First-principles data

amorphous indium gallium zinc oxide with an atomic ratio of In:Ga:Zn = 1:2:1, O atom (bonded to 1 In and 2 Ga; 3.69 Å from the defect) at an O vacancy (charge 0; the missing O was bonded to 1 In, 1 Ga and 1 Zn; nearest metals In at 1.3 Å, Ga at 1.7 Å, Zn at 3.2 Å, In at 3.4 Å and Zn at 3.5 Å)
functional: r2SCAN
remark: not checked against measurements; a learned potential made the glass; includes a lasting rearrangement of the glass; with the core hole its sign may differ
O 1s XPS binding energy shift (initial-state approximation) referenced to the mean of all O sites in the defect-free film: 0.14 eV
ΔE$_B$(O 1s, initial state) with respect to the same site in the defect-free cell: -0.14 eV

amorphous gallium zinc oxide with an atomic Ga:Zn ratio of 1:2, O atom (bonded to 2 Ga and 1 Zn; 3.06 Å from the defect) at interstitial H (charge -1; as H on metal; nearest metals Zn at 1.6 Å, Zn at 1.7 Å, Zn at 2.9 Å, Zn at 3.1 Å and Ga at 3.2 Å)
functional: r2SCAN
remark: such values missed their lab check; a learned potential made the glass; usually not the lowest form at this charge
C_Q (e²qQ/h) of ¹⁷O: 3.99 MHz
asymmetry parameter η of the electric field gradient tensor: 0.45

monoclinic ZrO2 [P21/c], Sc on Zr's site next to interstitial H, charge +1, spin 1/2, about C1 symmetry, nucleus: Sc with 7 O at 2.11 to 2.27 Å and 1 H at 2.28 Å, part of the defect, 2.27 Å from the atom with the most spin
functional: DD-PBE0 on HSE06 geometries
remark: not checked against measurements; a lower, rearranged state exists
eQV_zz/h at the ⁴⁵Sc nucleus: 9.70 MHz

zircon (ZrSiO$_4$), P–F complex (P$_\text{Si}$–F$_\text{O}$), charge 0, Cs symmetry, local vibrational mode: the only one, mostly of atoms other than the defect's P and F, in a phonon gap
functional: r2SCAN
fractional contribution of a nearby oxygen atom to the kinetic energy of the mode (greater of 2 such contributions): 0.24
fraction of the mode's kinetic energy on a nearby O atom (smaller contribution of 2 such atoms): 0.22
fraction of the mode's kinetic energy on a Si atom 2.34 Å from the defect's P atom: 0.22
fraction of the mode's kinetic energy on an O atom 1.59 Å from the defect's P (larger fraction of 2 such atoms): 0.03
proportion of the vibrational mode's kinetic energy carried by an O neighbour 1.59 Å away from the P of the defect (lesser share of 2 such neighbours): 0.03
proportion of the vibrational mode's kinetic energy localised on the phosphorus of the defect: 0.03

Cu_Ti in Ti(0001) (site depth 4.5 Å)
functional: BEEF-vdW on rescaled rev-vdW-DF2 geometries
remark: the same calculation in rev-vdW-DF2 missed its lab check on pure metals; magnetic, but relaxed without spin
Cu_Ti defect formation energy with chemical potentials from solid Cu and solid Ti: 0.09 eV

hexagonal Ti$_5$Si$_3$ [P6$_3$/mcm], O at a vacancy of Si near Si on Ti's site, one Ti(4d) atom replaced
functional: RPBE
remark: not checked against measurements; probably only metastable against splitting into two defects
formation energy relative to that of interstitial O next to a vacancy of Ti, vacancy on the 4d Ti site: -0.23 eV

trigonal Ta$_2$C [P-3m1], Os diffusing interstitially
functional: r2SCAN
QTAIM charge of Os in the ground-state configuration: -2.04 e
magnetic moment of Os in the lowest-energy state: 0 μB
defect relaxation volume in the ground state: 23.6 Å³
nearest osmium-tantalum separation in the lowest-energy state: 2.42 Å
nearest osmium-carbon separation in the lowest-energy state: 2.52 Å

diamond-cubic Ge, Cr substitutional, at the measured lattice, charge -1, spin 3/2, about C3v symmetry, nucleus: Ge with 4 Ge at 2.43 to 2.46 Å, 3.96 Å from the atom with the most spin, mean of 3 alike
functional: HSE06
remark: may be spin-contaminated; sensitive to the k-mesh; rough, as it's sensitive to the k-mesh; the isotropic part lacks core polarization
isotropic ⁷³Ge hyperfine constant: -2.66 MHz
anisotropic ⁷³Ge hyperfine coupling constant b (A∥ = a + 2b): 0.15 MHz

gaseous CrO2(NEtMe)2⁻, doublet, anion of: bis(ethylmethylamido)dioxochromium
functional: ωB97X-D3(BJ)
zero-point energy E$_{ZP}$: 6.181 eV

amorphous In-Ga-Zn oxide (In:Ga:Zn = 1:3:6), Zn atom (bonded to 5 O at 2.01 to 2.19 Å), defect-free, quenched sample 5
functional: r2SCAN with semicore states
remark: such values missed their lab check; a learned potential made the glass
C_Q (e²qQ/h) of ⁶⁷Zn: 14.1 MHz

reconstructed clean β-Si$_3$N$_4$(0001), one impact of a neutral 50 eV Ar atom, incidence angle 0° from the normal, aiming point displaced 0.1 Å from the centre of the widest gap between the outermost atoms, closest approach of the incident line 0.24 Å to N 1.7 Å down and 1.54 Å to Si 1.9 Å down from the top, substrate temperature 0 K, at the moment of largest force on the projectile
functional: PBEsol on r2SCAN geometries
remark: not checked against measurements; one trajectory, not a mean
potential energy V (zero for the slab at rest with the projectile far away): 11.64 eV

N on O's site in a stack of amorphous HfO$_2$ between Pt(111) electrodes, in the a-HfO$_2$ dielectric, 8.9 Å from the terminating plane of the electrode at interface 1, first shell of 4 Hf, density per area 9.9×10¹³ cm⁻²
functional: LAK
remark: one site in one model; includes a false magnetism of the electrode
equilibrium defect charge state at the electrode's Fermi level: -1 e
Bader charge transfer from defect to electrode, in electrons gained by the electrode: -0.43
nitrogen Bader charge: -1.80 e

gaseous Cu(hfac), name: (hexafluoroacetylacetonato)copper
functional: binary-encounter-Bethe (BEB) theory on G0W0 levels//ωB97X-D3(BJ)
remark: not checked against measurements
total electron-impact ionization cross section Q$_{ion}$(70 eV): 20.6 Å²
total electron-impact ionization cross section Q$_{ion}$(100 eV): 21.9 Å²
total electron-impact ionization cross section Q$_{ion}$(200 eV): 20.2 Å²
total electron-impact ionization cross section Q$_{ion}$(500 eV): 13.5 Å²
total electron-impact ionization cross section Q$_{ion}$(1000 eV): 8.71 Å²

Zr at the coincidence interface of Mo(110) with Ru(0001), substituting for Mo 1.2 Å from the interface plane, one solute atom per 1.05 nm², matched at 15:16 surface cells, rotated by 24.7°, Ru strained by 3% and 0.9%
functional: r2SCAN
remark: not checked against measurements; an idealized interface, with no sites tried inside the Ru
solute segregation energy, referenced to a substitutional site in bulk Mo (negative values favour segregation): -0.34 eV

reaction Ir(cod)(Cp)* → Ir(cyclo[CCHCHCHCH])(cod)* + H* on Ir(211) precovered with 7.7 NH per nm², 1.82 nm² cell, cod: 1,5-cyclooctadiene
functional: RPBE//rev-vdW-DF2
remark: any barrier to entering the layer is left out; the top lies below the separated reactants or products
TS energy vs. gas-phase reactant: 1.77 eV

the reaction SiClI* → SiI* + Cl* on Co/Si-terminated CoSi2(110)
functional: RPBE//rev-vdW-DF2
remark: not checked against measurements
ΔE$_{rxn}$ (species adsorbed separately): -0.35 eV

dried amorphous SiO2, with strained, exposed Si and 1.4 free OH per nm², C atom (bonded to H, 2 C and Hf; one of 10 alike) of intact adsorbed HfCp2Me2, coverage 0.69 per nm²
functional: HSE06 ΔSCF on r2SCAN+rVV10 geometries
remark: not checked against measurements; one small patch, and a learned potential made the glass; the surface is metastable, as it has a lower form; partly dissociated, with a bond stretched by over 18%; at best metastable, as a reacted form is lower
core-level C 1s binding-energy shift (relative to C bonded to H, 2 C and Hf in gaseous HfCp2Me2): 1.34 eV

4H-SiC(0001), with one H on each top Si atom, etch step (*C)3Si• + BCl3(g) → (*C)3SiCl + BCl2(g) (the dangling bond taking Cl from BCl3), 0.98 nm² cell
functional: r2SCAN+rVV10
remark: on the hexagonally stacked one of this polytype's two terraces
final-state length of the newly formed Si–Cl bond: 2.07 Å

gaseous Te(SiMe3)F, name: fluoro(trimethylsilyl)tellurium
functional: G0W0@ωB97X-D3(BJ)//ωB97X-D3(BJ)
vertical ionization energy from occupied level 1 (counted from the HOMO, degenerate levels as one): 8.2 eV

rutile SnO$_2$, Sn-site Ca, ground-state structure at each charge state q
functional: HSE06
remark: the supercell may bias an open shell's anisotropy; not checked against measurements
biaxial strain coefficient of the formation energy ((001) plane, tensile strain positive) in charge state -1, Fermi energy at the valence-band maximum: -195 meV/%
strain derivative of the defect formation energy under uniaxial tension along [100], charge state -1, Fermi level at the VBM: -41 meV/%

rutile TiO$_2$ [P4$_2$/mnm], Ti-site Tc, charge -2, spin 3/2, about Cs symmetry, nucleus: Tc with 6 O at 1.97 to 2.06 Å, part of the defect and with the most spin
functional: DD-PBE0 on HSE06 geometries
remark: not checked against measurements; this charge is never the stable one
quadrupole coupling constant C$_Q$ of ⁹⁹Tc: -14.0 MHz

H$_2$O$_2$ on unpassivated Cu$_2$O(111), not dissociated, surface concentration 0.81E14 cm-2
functional: r2SCAN+rVV10
remark: at best metastable, as a reacted form is lower in r2SCAN+rVV10
shortest O(adsorbate)-Cu(surface) bond length: 1.91 Å
r$_{min}$(H···O), hydrogen bond O–H···O with adsorbate as H donor: 1.74 Å
largest change in O-H bond length on adsorption: 0.031 Å
maximum change in O–O bond length upon adsorption: 0.021 Å

bare tetragonal SrTiO3(001), SrO-ended, ordered monolayer of the carboxylic acid C5H10O2 (R-COOH → RCOO* + H*, R = butyl, H* on a surface anion), Γ = 3.3 molecules nm⁻², 1/cell
functional: optB88-vdW on rev-vdW-DF2 geometries
remark: not checked against measurements
reaction energy per molecule relative to the uncoated surface and gas-phase molecules (negative = favorable): -2.78 eV

amorphous indium zinc oxide with an atomic In:Zn ratio of 1:2, O atom (bonded to 2 In and 2 Zn; 3.15 Å from the defect) at interstitial H (charge -1; as a hydroxyl; nearest metals Zn at 2.3 Å, In at 2.4 Å, Zn at 2.5 Å, Zn at 2.6 Å and In at 3.1 Å)
functional: r2SCAN
remark: not checked against measurements; a learned potential made the glass; it may ionize in a larger cell; metals trap two of the electrons, and in HSE06 such forms are almost never as stable as charge +1; includes a lasting rearrangement of the glass; without the cell's charged background, about 0.2 eV higher per unit of positive charge; with the core hole its sign may differ
O 1s XPS binding energy shift (initial-state approximation) referenced to the mean of all O sites in the defect-free film: 0.31 eV
ΔE$_B$(O 1s, initial state) with respect to the same site in the defect-free cell: 0.14 eV

amorphous HfO$_2$ on an amorphous InGaZnO$_4$ substrate, O atom (bonded to 2 Zn at 1.87 to 1.96 Å and 1 In at 2.07 Å; 1.7 Å from the defect's centre; at the interface) at interstitial H (charge +1; 1.7 Å into the amorphous HfO2 from the interface) in a stack
functional: PBEsol ΔSCF on HSE06 geometries
remark: atoms' shifts narrowly missed their lab check; one small model of the interface
core-level O 1s binding-energy shift (relative to the mean line inside the atom's own layer without the defect): 0.32 eV
initial-state part of the O 1s shift (relative to the mean line inside the atom's own layer without the defect): 0.52 eV
final-state (screening) part of the O 1s shift (relative to the mean line inside the atom's own layer without the defect): -0.20 eV

wurtzite GaN [P6$_3$mc], H–Sn complex (H$_\text{i}$–Sn$_\text{Ga}$), net spin moment: 1 μB for charge +1, 0 μB for charge 0, metastable defect configuration for charge 0
functional: HSE06
remark: one charge is never the lowest (negative U); such values missed their lab check
luminescence band width at 0 K for capture of a hole by the defect with charge 0: 0.44 eV

Cl_O in amorphous In-Ga-Zn-O (In:Ga:Zn = 4:1:1), fourfold oxygen site, In–O bonds of 2.12, 2.15, 2.17 and 2.20 Å before substitution, ε$_F$ at the CBM, ½Cl$_2$ and ½O$_2$ as references
functional: HISS
remark: a learned potential made the glass; not checked against measurements; one site in one model; includes a lasting rearrangement of the glass
charged-state formation energy (q = +1): 2.04 eV

IrSi [Pnma], dissolved W, rich limits set by the pure elements or spontaneous vacancies, ignoring other compounds
functional: optB86b-vdW on r2SCAN geometries
remark: not checked against measurements
equilibrium activation energy for diffusion by the interstitial mechanism, relative to its most stable site (Ir-rich limit): 3.75 eV
equilibrium activation energy for diffusion by the interstitial mechanism, relative to its most stable site (Si-rich limit): 4.43 eV

monoclinic HfO$_2$, H–Sn complex (H$_\text{i}$–Sn$_\text{Hf}$), net spin moment: 0 μB for charge -1, 1 μB for charge -2, metastable defect configuration for charge -1
functional: r2SCAN + one-dimensional multiphonon theory with HSE06 coupling
remark: one charge is never the lowest (negative U); the pair isn't bound at some charges; from an extrapolated curve; such values missed their lab check badly, and real capture can be far faster
electron-capture cross section of the -1 charge state at room temperature, direct multiphonon process: 1.8e-17 cm²

reaction Co(iPr-dad)2* → Co(iPr-dad)* + iPr-dad* on Co/Si-terminated CoSi(100) precovered with 3.8 I per nm², 1.56 nm² cell, iPr-dad: 1,4-diisopropyl-1,4-diazabutadiene
functional: harmonic transition-state theory on r2SCAN+rVV10//rev-vdW-DF2
remark: the same calculation in rev-vdW-DF2 missed its lab check on clean surfaces' barriers; the energy of spin polarization is rev-vdW-DF2's; the barrier may be too high, as the path starts above the reactants' lowest state; the search may have missed a lower arrangement of the layer; a lower path may have been missed; DFT didn't follow the whole path; the slab's lower magnetic state isn't used; may be too fast, as any rise to the separated fragments isn't counted
log10(k$_f$/s⁻¹) at 200 °C: -1.6
log10(k$_f$/s⁻¹) at 300 °C: 0.9
log10(k$_f$/s⁻¹) at 400 °C: 2.7

bare TiN(100), C atom (in C3H8N; bonded to 3 H and C) of the adsorbed product of the step Zr(NEtMe)4 → Zr(NEtMe)3* + NEtMe*, coverage 0.86 per nm²
functional: PBEsol ΔSCF on r2SCAN+rVV10 geometries
remark: not checked against measurements; the product may have lower forms; the hole is probably overscreened in this small cell
core-level C 1s binding-energy shift (relative to C bonded to 3 H and C in gaseous Zr(NEtMe)4, after adding the adsorbate-free surface's work function): -1.47 eV

dimer-reconstructed Si$_{0.5}$Ge$_{0.5}$(100) bearing OH on Si and H on Ge in all dimers, in an alternating left-right pattern along the row, O atom (in C5H2F6O2; bonded to H and C; donating an H bond to O) of reacted hexafluoroacetylacetone (enol) (inserted into a surface Ge-Si bond), 0.82 nm⁻² coverage
functional: PBEsol ΔSCF on r2SCAN+rVV10 geometries
remark: its lab check passed, but had no case like this; one random arrangement of the alloy; other products may be lower
O 1s binding energy (referenced to the vacuum level of the adsorbate-free surface, calibrated to one measured line): 537.77 eV